Simulation summary

[GGA-PBEsol] Zr3CN2(001) surface (space group I4/mmm), 20.8 Å thick film: density of states within about 0.2 eV of the Fermi level = 0.252 states/eV per atom
[GGA-PBE] LaSbTe (space group P4/nmm) (remark: doubtful): density of states within about 0.2 eV of the Fermi level = 0.170 states/eV per atom
[MACE-MPA-0+D3(BJ) (machine-learned potential)] Mg3ZnO4 (space group Pmm2), neutral interstitial copper, +0.75% biaxial strain in the (010) plane (hexagonal {0001}), 32-atom supercell, referenced to the pure elements: formation energy = 3.88 eV
[LDA] SnSi4C5 (space group R3m), antimony substituting for silicon (site 2 of 4), site fraction 1/12 (remark: doubtful): net spin moment of the cell = 0.312 μB, largest spin moment on one atom = 0.080 μB
[GGA-PBEsol] Ga2Al4As3Sb3 (space group Pm): lattice constant a = 7.226 Å, lattice constant b = 4.180 Å, lattice constant c = 10.25 Å, density = 4.494 g/cm³, mean distance to the nearest neighbour = 2.519 Å, β of the conventional cell = 90.05 °
[r²SCAN] cuprite (copper(I) oxide), neutral copper vacancy, supercell of 24 atoms, under oxygen-rich conditions: formation energy = -0.07 eV
[r²SCAN] Mn2RuPtP2 (space group Pmn21), (100) surface, 7.3 Å film: density of states within about 0.2 eV of the Fermi level = 0.557 states/eV per atom, spin polarisation near the Fermi level = -4.03 %, largest spin moment on one atom = 3.555 μB
[LDA] NaPtInPb (space group F-43m): density of states within about 0.2 eV of the Fermi level = 0.346 states/eV per atom, mean Fermi velocity = 8.651 10⁵ m/s